{"formula": "RaMgSbH", "sg": "P3m1", "xc": "SOGGA", "calculated band gap [eV]": 1.46}
{"formula": "La2Pt3Ga4Al", "sg": "P-4m2", "case": "Hf substituting for La, 1 in 8", "xc": "PBEsol", "density of states within about 0.4 eV of the Fermi level [states/eV per atom]": 0.543}
{"formula": "3R-Lu₂CCl₂", "case": "2D form, 1 monolayer", "xc": "TM", "electron affinity [eV]": 4.75}
{"formula": "BaPdTe", "sg": "Fdd2", "xc": "MGGAC", "calculated band gap [eV]": 0.68}
{"formula": "CrNi₇", "sg": "Fm3̄m", "case": "neutral vacant Ni site (next to 2 Cr and 10 Ni), 32-atom simulation cell", "xc": "BEEF-vdW", "density of states within about 0.4 eV of the Fermi level [states/eV per atom]": 1.544, "spin polarisation near the Fermi level [%]": -8.07, "net spin moment of the cell [μB]": 19.58, "largest spin moment on one atom [μB]": 2.246}
{"formula": "TiTaSn4", "sg": "I4/mcm", "case": "neutral Sn-on-Ti antisite, 24-atom cell, from the pure elements", "xc": "LDA", "remark": "doubtful: it includes the strain energy of another functional's geometry", "formation energy [eV]": 0.76}
{"formula": "artroeite (H₂PbAlO₂F₃)", "xc": "PBEsol", "calculated widest gap near the Fermi level [eV]": 4.418, "calculated gap between filled and empty levels [eV]": 4.418}
{"formula": "BaPdAgSb₂", "sg": "Cmme", "case": "Sn-for-Sb substitution (4-fold site), 1 out of 12", "xc": "PBEsol", "density of states within about 0.4 eV of the Fermi level [states/eV per atom]": 0.364}
{"formula": "Mg₆Ir₂Ag", "sg": "P3̄m1", "xc": "MACE-MPA-0 (machine-learned potential)", "bulk modulus [GPa]": 84}
{"formula": "Ti₂MoBi", "sg": "P4/mmm", "xc": "HSE06", "density of states within about 0.4 eV of the Fermi level [states/eV per atom]": 0.497}
{"formula": "Zr₇Te", "sg": "Fm3̄m", "case": "P-for-Te substitution, 1 out of 4", "xc": "PET-MAD-S 1.6 (machine-learned potential)", "substitution energy [eV]": -0.17}
{"formula": "WFe₅Al₄", "sg": "P4/mmm", "xc": "PET-OMat-S (machine-learned potential)", "volume [Å³/atom]": 12.2}
{"formula": "Ga₃PSb₂", "sg": "P3m1", "case": "Ge-for-Ga substitution (next to 1 P and 3 Sb), 16.7% Ge doping", "xc": "r²SCAN", "density of states within about 0.4 eV of the Fermi level [states/eV per atom]": 0.221}
{"formula": "Nb₂WMoSe₈", "sg": "P1", "case": "neutral vacant Se site (site 5 of 8), 24-atom simulation cell", "xc": "r2SCAN+rVV10", "remark": "doubtful: the average over energy may be far from the value at the Fermi level itself, and can even change the other way", "density of states within about 0.4 eV of the Fermi level [states/eV per atom]": 0.337}
{"formula": "Ruddlesden–Popper Sr₃Ti₂O₇", "case": "Ga-for-Ti substitution, 1 out of 8", "xc": "HSE06", "remark": "doubtful", "net spin moment of the cell [μB]": 1}
{"formula": "RuPt", "sg": "P4/nmm", "case": "(110) surface, 3.8 Å film", "xc": "HSEsol", "remark": "doubtful: it includes the strain energy of another functional's geometry", "surface energy [J/m2]": 2.86}